Computed values

compound; symmetry; method; bulk modulus [GPa]
Zr2RuZn; P4/mmm; DFT-PBEsol; 149
TaW2Ti; C2/m; SevenNet-l3i5 (machine-learned potential); 217
ZrSn2N4; R3m; DFT-PBEsol; 186
monoclinic Al3V2; No. 12; DFT-HSE06; 141
rhombohedral BiCu2Sn4; No. 166; DFT-PBEsol; 68
monoclinic CdS4Te2Zn5; No. 8; Stillinger-Weber (force field); 84
Y2TeSeH2; P-6m2; DFT-PBEsol; 83
tetragonal LuMo5; No. 123; PET-OMat-S (machine-learned potential); 174
trigonal ordered MgSe0.5Te0.5; No. 156; DFT-PBEsol; 41
InGa2Al2Sb5; I-4m2; PBEsol0; 58
rhombohedral B2Ga3NP4; No. 160; PET-MAD-S 1.6 (machine-learned potential); 121
tetragonal MoNbRu4Ti2; No. 123; MACE-MPA-0 (machine-learned potential); 223
cubic Ga4InMgS8; No. 216; MACE-MPA-0 (machine-learned potential); 74
Fr2CsK3I6; C2/m; PET-MAD-S 1.6+D3(BJ) (machine-learned potential); 10
cubic Ba2IrNiO6; No. 225; DFT-PBEsol; 150
orthorhombic ordered Sn0.1Ge0.9; No. 44; PET-OMAD-S (machine-learned potential); 59
tetragonal BiGa2Sb; No. 122; PET-OMAD-S (machine-learned potential); 43
ZrTi2Se6; R-3; rVV10; 37
BeCdZn2Se4; R3m; SevenNet-0 (machine-learned potential); 58
MnNiSi4; P4/mmm; DFT-HSE06; 187
tetragonal Cd2Mg2Se5Zn; No. 119; DFT-PBEsol; 52
monoclinic ordered Sr1.75Ca0.25As; No. 12; DFT-PBEsol; 34
RbCdLaF6; P312; SevenNet-0 (machine-learned potential); 20
orthorhombic BaMgZn2; No. 38; MACE-MPA-0 (machine-learned potential); 24